Q: What does r2SCAN-L give for BaH4O2Br2 (C2/c)?
A: The calculated minimum direct energy gap is 4.799 eV.

Q: What does HSE06 give for Si incorporated on the Ga sublattice in tetragonal Ga2CuLiSe4 (I-42m) (1 in 10)?
A: The calculated maximum bandgap in the neighbourhood of the Fermi energy is 1.424 eV and the calculated energy separation between the highest filled and lowest empty states is 0.000 eV.

Task: estimate the HSE06 result for monoclinic ordered Cd0.8Hg0.2Se0.2Te0.8 (Cm).
Answer: min. internuclear distance 2.663 Å

Task: estimate the PBEsol result for the (10-10) surface of hR24-WB3 (R-3m) (4.5 Å film).
Answer: electronic density of states near the Fermi level (within about 0.2 eV) 0.364 states/eV per atom

Task: estimate the PBEsol result for orthorhombic NiO2F (C2221).
Answer: electronic density of states near the Fermi level (within about 0.4 eV) 0.522 states/eV per atom

Task: estimate the HSE06 result for the tetragonal ScBa2O4 (1 0 0) surface (I4/mmm) (4.1 Å film).
Answer: vacuum work function 4.73 eV

Q: What does r2SCAN+rVV10 give for a neutral As vacancy (next to 2 Al and 2 In) in monoclinic ordered In0.25Al0.75As0.75Sb0.25 (C2) (48-atom cell, from the pure elements) (remark: doubtful: it includes the strain energy of another functional's geometry)?
A: The defect formation energy is 3.42 eV.

Q: What does PBEsol give for orthorhombic NiLaSrO4 (Cmcm)?
A: The average volume per atom is 12.6 A^3/atom.